Computed values

At the rev-vdW-DF2 level, the surface reaction BH<sub>3</sub>* → BH<sub>2</sub>* + H* over Mo(110) in the presence of 2.3 adsorbed acac groups per nm² (1.75 nm² cell, acac: acetylacetonate) (remark: this method missed its lab check on clean surfaces' barriers; the layer has a lower arrangement that the search missed; the barrier may be too high, as the path starts above the reactants' lowest state; the clean surface's cell may differ in width) shows a ΔΔE_TS (covered − clean, each vs. gas phase) of 0.11 eV.
At the r²SCAN+rVV10 level, substitutional Ni on the Al sublattice at the Al<sub>3</sub>Sc(111)/bilayer graphene coincidence interface (one solute atom per 0.87 nm², matched at 3:16 surface cells, rotated by 30°, graphene strained by 1.8% and 1.8%) (remark: not checked against measurements; an idealized interface, with no sites tried inside the graphene) shows an E<sub>FS</sub>^seg, bulk Al<sub>3</sub>Sc substitutional site to Al<sub>3</sub>Sc fracture surface (negative if bound) of 0.57 eV.
According to PBE0-D3(BJ) on r²SCAN+rVV10 geometries, one NH3 molecule in hydrogenated amorphous silicon carbonitride (a-SiCN:H, 21 at.% H, Si<sub>46</sub>N<sub>32</sub>C<sub>26</sub>H<sub>28</sub> cell) (at one cell's bottleneck, in a ring of 10 Si, 6 C and 4 N atoms, centred 1.79 Å from the nearest atom of the undisturbed glass, closest contact H to N 1.85 Å) (remark: not checked against measurements; the glass is a bond-switching model; for the intact gas, which may also react with the glass) has an E<sub>TS</sub> − E<sub>gas</sub> for permeation (TS: highest point of the easiest path through the glass, gas: free-gas reference state) of 0.31 eV.
At the HSE06 on r²SCAN geometries level, an O atom (bonded to 1 In and 3 Zn; 3.06 Å from the defect) at an O vacancy holding one H (charge +1; as H on metal; the missing O was bonded to 1 In and 2 Zn; nearest metals Zn at 1.9 Å, In at 1.9 Å, Zn at 2.4 Å, In at 3.4 Å and In at 3.5 Å) in amorphous oxide of In and Zn in the atomic ratio 2:1 (remark: such values missed their lab check; a learned potential made the glass) shows an electric quadrupole coupling constant C_Q of the O-17 nucleus of 1.70 MHz.
At the PBEsol on HSE06 geometries level, the Ta<sub>Hf</sub>–Al<sub>Hf</sub> center in ordered Hf<sub>0.5</sub>Zr<sub>0.5</sub>O<sub>2</sub> [#7] (polar orthorhombic phase, Hf and Zr in alternate (001) planes, charge +1, spin 1/2, about C1 symmetry, nucleus: O with 2 Hf at 2.02 to 2.22 Å and 1 Zr at 2.15 Å, 2.68 Å from the atom with the most spin) shows a ¹⁷O isotropic hyperfine coupling constant of -8.08 MHz, a ¹⁷O dipolar hyperfine coupling T (A∥ = a<sub>iso</sub> + 2T) of -13.6 MHz, an e²qQ/h for ¹⁷O of 1.60 MHz and a spin density integrated over the atom's Voronoi cell of 0.086 electrons.
At the HSE06 on r²SCAN geometries level, a Ga atom (bonded to 4 O; 2.08 Å from the defect) at an O vacancy (charge +2; the missing O was bonded to 2 In and 1 Ga; nearest metals Ga at 2.1 Å, In at 2.3 Å, In at 3.2 Å, In at 3.2 Å and Zn at 4.0 Å) in amorphous InGaZnO4 of low density (4.75 g/cm³) (remark: such values missed their lab check; a learned potential made the glass; includes a lasting rearrangement of the glass) shows a ⁷¹Ga quadrupole coupling constant (C_Q) of 23.8 MHz.
At the PBEsol + non-self-consistent spin-orbit coupling on rescaled r²SCAN geometries level, an unsupported 0.66-nm-thick nanosheet with (110) faces, made of Os<sub>2</sub>Al<sub>3</sub> [#139] (3 atomic layers, 300 K, current along [1-10]) (remark: not checked against measurements) shows a G<sub>ball</sub>/W (ΔE<sub>F</sub> = -0.2 eV) of 5.22 G₀/nm, a G<sub>ball</sub>/W (ΔE<sub>F</sub> = -0.1 eV) of 4.98 G₀/nm, a G<sub>ball</sub>/W (ΔE<sub>F</sub> = +0.1 eV) of 5.16 G₀/nm and a G<sub>ball</sub>/W (ΔE<sub>F</sub> = +0.2 eV) of 4.22 G₀/nm.
At the transition-state theory on r²SCAN+rVV10 level, the etch step (*Ge)2(*GeH)Ge(SH) + H2O(g) → (*Ge)(*GeH)Ge(OH)(SH) + *GeH (H2O breaking the Ge-Ge back bond) on Ge(100)-(2×1) bearing one H and one SH per dimer, with the SH groups lined up along one side of the row (at a site where one Ge atom starts bonded to S at 2.26, Ge at 2.45, Ge at 2.46, Ge at 2.50 Å, 1.28 nm² cell) (remark: this method missed its lab check on barriers) shows a log10 of the reaction rate per free site (s⁻¹) from the gas at 1 Torr and 25 °C of -18.5, a log10 of the reaction rate per free site (s⁻¹) from the gas at 1 Torr and 250 °C of -9.8, a log10 of the reaction rate per free site (s⁻¹) from the gas at 1 Torr and 600 °C of -5.0, a log10 of the rate constant (s⁻¹) from the adsorbed state at 25 °C of -15.2, a log10 of the rate constant (s⁻¹) from the adsorbed state at 250 °C of -3.6 and a log10 of the rate constant (s⁻¹) from the adsorbed state at 600 °C of 2.6.
At the rev-vdW-DF2 level, the band of the symmetric Si-N stretch of NH bonded to two Si (mixed with the rock of SiH3 bonded to N; skeletal bend at SiH3 bonded to N; one mode per cell) at the reacting site after the step N-H* + SiH3(NiPr2) → N-SiH3* + HNiPr2 on β-phase Si<sub>3</sub>N<sub>4</sub> (0001) surface with areal densities of 6.0 NH<sub>2</sub>/nm² and 6.0 NH/nm² (1.5 nm² cell) (remark: not checked against measurements; the product may have lower forms) shows an out-of-plane IR intensity per cell of 10 km/mol.
At the optB88-vdW//rev-vdW-DF2 level, SiH<sub>3</sub>N(CH<sub>3</sub>)<sub>2</sub>(ads) → SiH<sub>2</sub>N(CH<sub>3</sub>)<sub>2</sub>(ads) + H(ads) on Si-terminated CoSi<sub>2</sub>(111), acac-precovered at 3.4 nm⁻² (1.49 nm² cell, acac: acetylacetonate) (remark: the same calculation in rev-vdW-DF2 missed its lab check on clean surfaces' barriers; the layer has a lower arrangement that the search missed; the surface itself rearranges; counts from the reactant's rearranged layer; the top may be too high, as its layer is in a higher form than the reactant's) shows an apparent activation energy relative to the gas-phase reactant of 0.62 eV.
At the r2SCAN meta-GGA level, the O<sub>As</sub>–Mg<sub>Ga</sub> center in zinc-blende gallium monoarsenide [#216] (charge -2, Cs symmetry, local vibrational mode: the highest of 3) shows a KE(defect O)/KE(mode) of 0.90, a greater of the fractional contributions to the mode kinetic energy from the 2 Ga neighbours 1.92 Å away from the O of the defect of 0.04, a fraction of the mode's kinetic energy on a Ga atom 1.92 Å from the defect's O atom (smaller fraction of 2 such atoms) of 0.04 and an angle of the mode eigenvector to a ⟨110⟩ axis at the defect's oxygen atom of 0 deg.
According to HSE06 hybrid DFT, the Ti<sub>Hf</sub>–In<sub>Hf</sub> center in baddeleyite-type hafnium(IV) oxide (charge 0, spin 1/2, about C1 symmetry, nucleus: O with 3 Hf at 2.14 to 2.22 Å and 1 Ti at 2.27 Å, 2.85 Å from the atom with the most spin) (remark: a lower, rearranged state exists) has a ¹⁷O isotropic hyperfine coupling constant of -4.14 MHz, a ¹⁷O dipolar hyperfine coupling T (A∥ = a<sub>iso</sub> + 2T) of -3.25 MHz, an e²qQ/h for ¹⁷O of -1.53 MHz, a quadrupolar asymmetry parameter η<sub>Q</sub> of 0.61, a spin density integrated over the atom's Voronoi cell of 0.017 electrons and a s-projected spin magnetization within the atom's PAW sphere of 0.001 electrons.
According to PBEsol ΔSCF on r²SCAN+rVV10 geometries, a Cl atom (bonded to Si of the surface) of reacted MoO2Cl2 (split into ClMoO2 (on Si) and Cl (on Si)) on clean Si(100)-p(2×2) with buckled dimers (coverage 0.85 per nm²) (remark: its lab check passed, but had no case like this; other products may be lower) has a Cl 2p3/2 core-level binding energy (CLBE, from the surface's pre-adsorption vacuum level, aligned to one measured peak) of 204.02 eV.
At the HSE06+D3(BJ)//r²SCAN+rVV10 level, 2-atom Sn nanocluster on ML h-BN (lowest form found, unreacted with the surface) (remark: the same calculation in r2SCAN+rVV10 missed its lab check) shows an energy gain per atom on clustering of isolated adatoms (positive if clustering is favorable) of 0.94 eV, a ΔE for detaching one adatom to infinite separation on the surface of 1.88 eV and a cohesive energy per atom of the adsorbed cluster, including its bonding to the surface, vs. free atoms (positive = bound) of 1.53 eV.
According to ωB97M-V/C-PCM//B3LYP-D4, the aqueous oxidation of the Si-Si bond of Si(OH)-Si at a corner of a ten-atom cage cut from silicon and capped with H, as on a (111) face (a cluster model of silicon) by H2SO5 (3 further explicit waters, etchant at 1 mol/L, its parts already together, multistep oxidation) (remark: this method missed its lab check; the change with temperature is unreliable) has a log10 of the reaction rate per bond in 1/s from the Eyring equation at 80 °C with the preassociated etchant complex at 1 M of -3.4 and a log10 of the reaction rate per bond in 1/s from the Eyring equation at 130 °C with the preassociated etchant complex at 1 M of -2.6.
At the optB88-vdW//rev-vdW-DF2 level, Zr(CH<sub>2</sub>)/D0_23-ZrAl<sub>3</sub>(110) (Al-terminated) (remark: the same calculation in rev-vdW-DF2 missed its lab check) shows a formation energy (reference species: Zr(s), CH<sub>4</sub>(g), H<sub>2</sub>(g)) of 0.89 eV.
According to rev-vdW-DF2, the SiH<sub>2</sub>I<sub>2</sub>* → SiHI<sub>2</sub>* + H* step on CsCl-type RuSi(110) with Ru/Si termination and a PF<sub>3</sub> precoverage of 3.1 nm⁻² (0.97 nm² cell) (remark: this method missed its lab check on clean surfaces' barriers; it may split as it lands) has an intrinsic activation energy of the surface step, from the adsorbed reactant of 0.05 eV.
At the LAK on r²SCAN geometries level, Na-doped ZnTe (F-43m, 6.25% of Zn sites substituted, 1.1×10²¹ cm⁻³) (periodic array of neutral dopants, at the undoped r2SCAN+rVV10 lattice, no spin-orbit coupling) (remark: not checked against measurements) shows a band velocity at the Fermi surface normalized to the undoped band's (corrected for the dopant array's band folding) of 0.86, an unfolded spectral weight at the Fermi level of 80 %, a contribution of sodium orbitals to the band on the Fermi surface (FS) of 0.3 % and a Fermi-surface band character from the original atom on the dopant site, before substitution of 1.2 %.
According to HSE06 on r²SCAN geometries, an H atom (of a hydroxyl; nearest O at 0.977 and 1.73 Å; its O has Ga at 1.91 Å (which has 5 O), Zn at 2.15 Å (4 O)) at interstitial H (charge -1; as a hydroxyl; nearest metals Ga at 2.4 Å, In at 2.5 Å, Ga at 2.7 Å, Zn at 2.7 Å and In at 2.7 Å) in a-InGaZnO (In:Ga:Zn = 2:1:1) (remark: such values missed their lab check, which had only other elements; a learned potential made the glass; metals trap two of the electrons, and in HSE06 such forms are almost never as stable as charge +1; includes a lasting rearrangement of the glass) has a ²H NMR quadrupolar coupling parameter C_Q of 0.242 MHz and a η<sub>Q</sub> of 0.07.
According to rev-vdW-DF2, the RuAl(110) slab with one H atom substituted at the Al site 4.2 Å below its Al/Ru-terminated surface (H sits at the side of the vacancy, whose formation is included) (remark: this method missed its lab check on pure metals) has a substitutional formation energy of H on the Al site relative to ½ H<sub>2</sub>(g) and bulk Al of 3.92 eV.
According to TASK on r²SCAN geometries, CdTe:N (F-43m, N_N = 2.3×10²⁰ cm⁻³, 1.56% of Te sites) (periodic array of neutral dopants, at the undoped r2SCAN+rVV10 lattice, no spin-orbit coupling) (remark: not checked against measurements) has an rms hole–defect scattering matrix element of the dopant multiplied by supercell volume Ω, for q = 0.42 Å⁻¹ at 0.12 eV from the valence band maximum of 12 eV Å³.
At the rev-vdW-DF2 level, an ordered monolayer of the alcohol C10H5F17O (R-OH → RO* + H*, R = 1H,1H,2H,2H-perfluorodecyl, H* on a surface anion) on bare (10-10) surface of AlN (3.24 molecules per nm², 1 per cell) (remark: this kind of calculation missed its lab check; such changes were mostly too negative) shows a change in work function after coating, taken as the vacuum-level step with band bending neglected of 1.69 eV.
According to PBEsol on HSE06 geometries, the Y<sub>Zr</sub>–Cl<sub>O</sub> center in monoclinic zirconium(IV) oxide [#14] (charge -1, spin 1/2, on the O site with 3 Zr at a mean 2.09 Å, about C1 symmetry, nucleus: Cl with 2 Zr at 2.44 to 2.46 Å, 3 O at 2.62 to 2.75 Å and 1 Y at 2.67 Å, part of the defect, 2.46 Å from the atom with the most spin) (remark: the isotropic part lacks core polarization; in a test radical the isotropic part was over 25% off the all-electron value) has a ³⁵Cl isotropic hyperfine coupling constant of -1.88 MHz and an anisotropic ³⁵Cl hyperfine parameter b (A∥ = a + 2b) of -0.35 MHz.
According to r²SCAN+rVV10, a shorted capacitor of polar (Pca21) HfO2 (001) between Mo(110) electrodes (8 cation planes thick, bcc Mo strained to fit the film, abrupt single-domain model, polarization counted from cubic fluorite, with 1/2 O added for each outermost cation at its top interface, polarized toward the top interface, planes counted from the interface that the polarization points away from) (remark: not checked against measurements) has an average atoms-in-molecules (AIM) charge per cation in cation layer 7 of 2.65 e and an average atoms-in-molecules (AIM) charge per cation in cation layer 8 of 2.49 e.
According to LAK on r²SCAN geometries, a Zn atom (bonded to 4 O; 3.74 Å from the defect) at interstitial H (charge -1; as a hydroxyl; nearest metals Zn at 2.3 Å, Ga at 2.4 Å, Ga at 2.5 Å, Ga at 2.7 Å and Ga at 2.8 Å) in amorphous Ga-Zn oxide (Ga:Zn = 2:1) (remark: such values missed their lab check; a learned potential made the glass; metals trap two of the electrons; includes a lasting rearrangement of the glass) has an electric quadrupole interaction constant C_Q(⁶⁷Zn) of 21.5 MHz.
At the DFT (PBEsol) level, Sn_4 cluster on monolayer MoSe<sub>2</sub> (lowest form found, unreacted with the surface) (remark: the same calculation in r2SCAN+rVV10 missed its lab check; a much lower form may have been missed; the program warned about an electronic state; the heaped form may be barely stable, or a saddle; the flat form isn't level) shows a cohesive energy per atom of the adsorbed cluster, including its bonding to the surface, vs. free atoms (positive = bound) of 2.66 eV.
At the harmonic transition-state theory on r²SCAN+rVV10//rev-vdW-DF2 level, the reaction TaCp2N* → TaCp2* + N* on N-terminated ε-TaN(10-11) (remark: the same calculation in rev-vdW-DF2 missed its lab check on barriers; the saddle has no imaginary mode on a rigid slab; the barrier may be far too high, as the path may not begin at the reactant's lowest pose) shows a common logarithm of the rate constant of the back reaction in s⁻¹ per site, at 300 °C and unit coverages of 0.6.
At the rev-vdW-DF2 level, H abstraction from adsorbed BH<sub>2</sub>OC(CH<sub>3</sub>)(CHC(CH<sub>3</sub>)(O)), giving BHOC(CH<sub>3</sub>)(CHC(CH<sub>3</sub>)(O))* + H*, on Rh(100) (remark: this method missed its lab check; a lower, chelated state may have been missed) shows an intrinsic activation energy of the surface step, from the adsorbed reactant of 0.26 eV.
According to transition-state theory on RPBE//r²SCAN+rVV10, the reaction H2O(g) → OH* + H* (dissociative adsorption) at two neighbouring top atoms (bare C and bare C) on otherwise H-covered 4H-SiC(000-1) (0.98 nm² cell) (remark: r2SCAN+rVV10 missed its lab check on barriers; a lower path may exist; a spin crossing wasn't calculated; its electronic state is in doubt) has a log10 of the reaction rate per free site in s⁻¹ from the gas at 1 Torr and 1100 °C of 1.3, a log10 of the reaction rate per free site in s⁻¹ from the gas at 1 Torr and 1350 °C of 1.7 and a log10 of the reaction rate per free site in s⁻¹ from the gas at 1 Torr and 1600 °C of 2.1.
According to ωB97M-V/SMD//B3LYP-D4 with no outer waters, the aqueous conversion of [ReO3(C4H5O6)(H2O)] (distorted octahedral, singlet, ligand bound by 1 alcohol O and 1 carboxyl O, protonated at alcohol O and carboxyl O ×2) to [ReO2(C4H4O6)(OH)(H2O)] (octahedral, singlet, ligand bound by 1 alcohol O and 1 carboxyl O, protonated at alcohol O and carboxyl O) (balanced by liquid water; ligand, in any protonation state: L-tartrate) (remark: not checked against measurements) has a standard Gibbs energy change (ΔG°, 25 °C) of 7.1 kJ/mol.
At the r2SCAN meta-GGA level, the Si<sub>Hf</sub>–Si<sub>Hf</sub> center in hafnium(IV) silicate [#141] (charge -2) shows an O QTAIM charge (single atom, 3.6 Å from the defect centre, higher-valued of 2 site types there) of -1.46 e, a mean Bader charge per atom for 2 O atoms lying 3.8 Å from the defect center of -1.44 e, a Si Bader charge (one atom, 3.9 Å from the defect center) of 3.18 e, an O Bader charge (one atom, 4.2 Å from the defect center) of -1.45 e, a Si Bader charge (one atom, 4.3 Å from the defect center) of 3.20 e and a Hf Bader charge (one atom, 5.2 Å from the defect center) of 2.71 e.
According to PBEsol on r²SCAN geometries, an additional aluminum atom in the amorphous Ta<sub>40</sub>W<sub>35</sub>Si<sub>25</sub> matrix (relaxed from the largest voids, mean over sites) (remark: the same calculation in r2SCAN missed its lab check; a learned potential made the glass; some hops end in hardly any well; other atoms move most in some hops; some hops don't start from their lowest state; an estimate, as the glass settled further at some sites; the glass settled further at some sites; single hops understate the barrier to diffusion) has a saddle-point solution energy of the lowest-barrier hop vs. bulk Al of 1.82 eV.